First-principles data

Crystal & Space group & System & expt. & Functional & Result \\
\hline
triclinic Ga$_{10}$Ge$_2$O$_{19}$ & P1, No. 1 & - & - & DD-r2SCANH with spin-orbit coupling & computed band gap 5.45 eV \\
cubic La2O3 & Ia-3 & - & La2O3 (C-form, Ia-3): optical gap = 5.6 eV (film, onset of strong absorption, UV absorption edge) & r2SCAN+rVV10 & computed least direct gap 3.96 eV \\
RuO3 & P6322 & interstitial F & - & DFT (r2SCAN) & change of the cell's net moment with one F atom added 0.00 μB \\
monoclinic LiMgInSe$_3$ & Cm, No. 8 & - & - & r2SCAN+rVV10 & computed least direct gap 2.10 eV \\